Formula, Functional, Remark, Result
interstitial Ni inside the layer in free-standing monolayer 2H-MoSe2, r2SCAN+rVV10, -, stable charge state at midgap Fermi level 0.00 e
Hf_W–H_ad defect pair in a free-standing trigonal-prismatic (2H) WSe2 monolayer, dielectric-dependent range-separated hybrid r2SCAN, a charge is only barely stable, stable charge state at midgap Fermi level -1 e; largest stable q (signed) 1 e; lowest stable charge state -1 e
Mo-for-Te substitution in a freestanding 2H-phase MoTe2 monolayer, rev-vdW-DF2, -, stable charge state at midgap Fermi level 0.00 e
Pt substituting for N in free-standing single-layer h-BN, r2SCAN+rVV10, -, stable charge state at midgap Fermi level 0.00 e